First-principles data

crystal & case & method & remark & vertical position of F above the clean surface's outermost atoms [Å] & off-center displacement of F [Å] & d_min(F–Si) [Å] & F Bader charge [e] & largest atomic displacement in the host lattice [Å] \\
\hline
F_Ti defect at a depth of 1.3 Å in Si-terminated C49-TiSi2(021) & axes a < c < b, F relaxes off the site & rev-vdW-DF2 & the real surface would probably be partly covered by its own adatoms; a host atom moved far off its site; metastable, as the impurity lies lower away from the site & -0.63 & 1.58 & 1.67 & -0.90 & 1.43 \\